We ran r2SCAN+rVV10 on a C atom (in C4H12N, which has no bond to the surface; bonded to 2 H, N and C; one of 2 alike) of reacted HNEt2 (turned into C4H12N (with H from the slab, with no bond to the surface)) on α-cristobalite SiO2 (101) with silanol number αOH = 4.9 nm⁻² (single silanols) (at a coverage of 0.61/nm²) (remark: other products may be lower) and found that its interatomic distance between bonded C and H atoms is 1.09 Å, its interatomic distance between bonded C and N atoms is 1.49 Å, its interatomic distance between bonded C atoms is 1.51 Å and its height above the topmost non-hydrogen atom of the adsorbate-free surface is 1.1 Å.